Calculated properties

Compound & Symmetry & Case & Functional & Remark & Result \\
\hline
CHCHC* → C$_{2}$H$_{2}$* + C* on Si-terminated TiSi$_{2}$(111) in the C54 structure & - & - & harmonic transition-state theory on optB88-vdW//rev-vdW-DF2 & the same calculation in rev-vdW-DF2 missed its lab check on barriers; the saddle has no imaginary mode on a rigid slab & lg(k$_{fwd}$/s⁻¹) at 200 °C 1.2; lg(k$_{fwd}$/s⁻¹) at 300 °C 3.3; lg(k$_{fwd}$/s⁻¹) at 400 °C 4.8 \\
cubic boron arsenide & F$\bar{4}$3m & N$_\text{As}$ center, with 1 × 10²⁰ cm⁻³ of charge-neutral defects & r²SCAN + T-matrix and Boltzmann transport & this method missed its lab check & lattice thermal conductivity κ$_{L}$ at 200 K 300 W/mK; lattice thermal conductivity κ$_{L}$ at 400 K 180 W/mK; lattice thermal conductivity κ$_{L}$ at 600 K 139 W/mK \\
polar orthorhombic ZrO$_{2}$ (space group 29) with a cation-site Ge fraction of 6.25% & - & at zero stress, single quasirandom Zr$_{30}$Ge$_{2}$O$_{64}$ supercell without domain walls, tensor axes: 1 long axis, 3 along P (P = 0 in fluorite) & LDA & not checked against measurements & stiffness tensor element c$_{44}$ 78 GPa; stiffness tensor element c$_{55}$ 74 GPa; stiffness tensor element c$_{66}$ 111 GPa \\
alpha-gallium nitride & - & v$_\text{Ga}$-v$_\text{N}$ complex, spin state with total moment 1 μB for defect charge +1 and 0 μB for defect charge 0 & HISS & from an extrapolated curve; such barriers missed their lab check, and real ones can be far lower & classical barrier for hole capture at charge state 0 (configuration-coordinate diagram) 0.37 eV \\
missing oxygen atom in amorphous In-Ga-Zn oxide with In, Ga and Zn in the atomic ratio 10:1:1 & - & model 6 (177 atoms/cell) & HISS & a learned potential made the glass; not checked against measurements; corrected for the glass's own relaxation & long-range E$_{m}$ from the lowest-energy site in the +2 charge state 0.96 eV \\
orthorhombic Hf$_{2}$Ga$_{3}$ & Fdd2 & r²SCAN geometry, c < a < b setting & LAK + Boltzmann transport with a constant relaxation time & the same calculation in r2SCAN missed its lab check on Hall coefficients for a constant mean free path & normal Hall coefficient at 295 K (low field along a, negative for n-type conduction) 2.47 ×10⁻¹⁰ m³/C; initial slope dρ_H/dB of the ordinary Hall resistivity for B ∥ b at 295 K (negative if electron-like) 0.827 ×10⁻¹⁰ m³/C; initial slope dρ_H/dB of the ordinary Hall resistivity at 295 K for B ∥ c (negative if electron-like) 5.62 ×10⁻¹⁰ m³/C; ordinary Hall coefficient R$_{0}$ in the weak-field limit at 295 K, averaged over directions (negative for electron-like carriers) 2.97 ×10⁻¹⁰ m³/C \\
the gas-phase ion-pair formation e⁻ + Me2NNH2 → (CH3)2NNH⁺ + H⁻ + e⁻ & - & parent molecule: 1,1-dimethylhydrazine & ωB97M-V//ωB97X-D3(BJ) & not checked against measurements & thermodynamic threshold energy at 0 K 9.12 eV \\
amorphous indium zinc oxide with an atomic In:Zn ratio of 1:2 & - & O atom (bonded to 1 In and 3 Zn; 3.67 Å from the defect) at an O vacancy (charge +2; the missing O was bonded to 3 In and 2 Zn; nearest metals Zn at 2.2 Å, In at 2.4 Å, In at 2.4 Å, Zn at 2.4 Å and In at 2.6 Å) & HSE06 on r²SCAN geometries & such values missed their lab check; a learned potential made the glass & C_Q(¹⁷O) 2.30 MHz \\
hydroxylated (0001) surface of hexagonal La$_{2}$O$_{3}$ with 10.0 OH groups per nm² & - & reaction O-H* + Hf(NEtMe)4 → O-Hf(NEtMe)3* + HNEtMe (first ligand exchange), 1.20 nm² simulation cell & HSE06-D3(BJ)//r²SCAN+rVV10 & not checked against measurements & adsorption energy before reaction (negative if bound) -2.20 eV; reaction energy ΔE, separated reactants → separated products -2.67 eV; reaction energy ΔE, separated reactants → separated products, at the most favorable site found -2.85 eV; E$_{rxn}$ with the gaseous product still adsorbed, relative to the separated reactants -3.10 eV; desorption energy of the gaseous product 0.44 eV \\
free-standing (101) slab of nonpolar orthorhombic (Pbcn) HfO$_{2}$ with 7 cation layers & - & indices based on a 4.9 × 5.7 × 5.2 Å unit cell, bare surfaces & r²SCAN+rVV10 & not checked against measurements & effective coordination number (ECoN) of cation layer 7 from the higher-vacuum-level surface 4.6 \\
Ru(0001) slab with an ordered (2×2) overlayer of O adatoms in threefold hcp positions (¼ monolayer) & - & C atom (bonded to H, 2 C and Ru; one of 9 alike) of intact adsorbed RuCp2, coverage 0.99 × 10¹⁴ cm⁻² & r²SCAN ΔSCF on r²SCAN+rVV10 geometries & not checked against measurements & initial-state part of the C 1s shift (relative to C bonded to H, 2 C and Ru in gaseous RuCp2, after adding the adsorbate-free surface's work function) 1.27 eV \\
the gas-phase dissociation TiF2Cl2⁻ → TiFCl2⁻ + F & - & - & ωB97M-V//ωB97X-D3(BJ) & not checked against measurements; unsure, as CCSD(T) disagrees & reaction energy for dissociation at 0 K 6.15 eV \\